Computed values

211 MAX phase Nb2AlC was studied in DFT (PBEsol), where its ΔE_f equals -0.6 eV/atom. Within DFT-LDA, a Sb atom occupying a Se lattice site (Sb_{Se}) (next to 2 Nb and 1 W) in NbW2MoSe8 (space group Pmm2) (12.5% Sb) (remark: doubtful: the average over energy may be far from the value at the Fermi level itself, and can even change the other way) is found to have a near-Fermi-level density of states (DOS, window half-width ≈ 0.4 eV) of 0.280 states/eV per atom. Within DFT (PBE), a neutral missing F atom (V_{F}) (site 3 of 4) in Na5AgF6 (space group P2/m) (24-atom cell) is found to have a calculated largest gap near E_F of 2.061 eV and a calculated E_LUMO − E_HOMO of 0.000 eV. Within r2SCAN meta-GGA, a (11-20)-oriented K4HgP2 surface (space group R-3m) (11.2 Å film) is found to have a conduction band minimum below the vacuum level of 1.8 eV. Within DFT (PBE), CdHgIn2Al2O8 (space group Pm) is found to have a mean atomic volume of 13 Å³ per atom. Within HSE06@PBE, MgCdZn2SeTe3 (space group Pm) is found to have a calculated band-gap energy of 1.6 eV. A F atom occupying an O lattice site (F_{O}) in alpha-stannous oxide (space group P4/nmm) (1 in 16) was studied in PBE+D3(BJ), where its a-axis length equals 3.837 Å, its unit cell dimension c equals 4.685 Å, its doped-site bond distance d_avg, averaged over the 4 nearest neighbours equals 2.398 Å and its per-atom volume change ΔV/V_0 equals -1.175 %. In experiments on HfSe2 (P-3m1), a = 3.744 Å (CdI2 type) and the density is 7.46 g/cm³. 1T-HfSe2 (space group P-3m1) was studied in PBE+D3(BJ), where its a-axis length equals 3.720 Å, its unit cell dimension c equals 6.085 Å, its density equals 7.659 g/cc, its average nearest-neighbour interatomic distance equals 2.670 Å and its average layer spacing d_avg equals 6.085 Å. Ti2SiGe (space group C2/m) was studied in PET-OMat-S (machine-learned potential), where its bulk modulus B_0 equals 121 GPa. Within rVV10, W substituting for Mo (site 3 of 4) in Mo4Se3Te5 (space group Pm) (1 in 8) is found to have a near-Fermi-level density of states (DOS, window half-width ≈ 0.4 eV) of 0.362 states/eV per atom. Cd3S2Se (space group Imm2) was studied in DFT (PBEsol), where its ΔE_f equals -0.6 eV/atom. a (110)-oriented β-cristobalite silicon dioxide surface (space group I-42d) (8.8 Å film) was studied in DFT (PBEsol), where its average nearest-neighbour interatomic distance equals 1.592 Å, its height difference between the highest and lowest nuclei in the film equals 8.145 Å and its closest atom–atom distance equals 1.520 Å. In2BN3 (space group Cmc21) was studied in PET-MAD-S 1.6 (machine-learned potential), where its bulk modulus B_0 equals 203 GPa. Measurements on Ta2O5 (phase not stated) find an electron affinity of 3.3 eV. The (010) surface of Ta2O5 (space group Cmmm) (13.0 Å film) was studied in r2SCAN meta-GGA, where its conduction band minimum below the vacuum level equals 4.5 eV. A Bi atom occupying a Se lattice site (Bi_{Se}) in ZrHfS3Se (space group P3m1) (1 in 4) was studied in DFT (PBEsol) (remark: doubtful: it includes the strain energy of another functional's geometry), where its substitution energy equals 2.2 eV. a (001)-oriented AgAl surface (space group I41/amd) (12.5 Å film) was studied in DFT (PBE), where its E_surf equals 1.0 J/m2. Within PBEsol+D3, Cd2PI (space group P3m1) (remark: doubtful: it includes the strain energy of another functional's geometry) is found to have a ΔE_f of -0.3 eV/atom. a (11-20)-oriented NbMo2CN2 surface (space group P3m1) (8.8 Å film) was studied in r2SCAN meta-GGA, where its near-Fermi-level density of states (DOS, window half-width ≈ 0.2 eV) equals 0.396 states/eV per atom. A neutral missing N atom (V_{N}) in ScCo6InN2 (space group P4/mmm) (40-atom cell, from the pure elements) was studied in DFT (PBEsol), where its energy of formation equals 1.0 eV. As measured, NbC (Fm-3m) has a work function of 3.8 eV. The (10-10) surface of niobium monocarbide (NbC) (space group P63/mmc) (9.6 Å film) was studied in DFT (PBE), where its workfunction equals 3.8 eV. Within DFT (PBE), a (010)-oriented ZrTiSi2 surface (space group Pmc21) (15.4 Å film) (remark: doubtful: it includes the strain energy of another functional's geometry) is found to have an E_surf of 2.2 J/m2. The (10-10) surface of Pd2As (space group P-62m) (5.8 Å film) was studied in r2SCAN meta-GGA, where its E_surf equals 1.0 J/m2. A 2D sheet of aluminium oxychloride (AlOCl) (space group Pmmn) (1 layer) was studied in r2SCAN meta-GGA, where its E_vac − E_VBM equals 8.2 eV. A neutral missing Se atom (V_{Se}) (site 2 of 3) in Mo3WS5Se3 (space group P3m1) (36-atom cell) was studied in HSE06 hybrid DFT, where its calculated largest gap near E_F equals 0.863 eV and its calculated E_LUMO − E_HOMO equals 0.863 eV.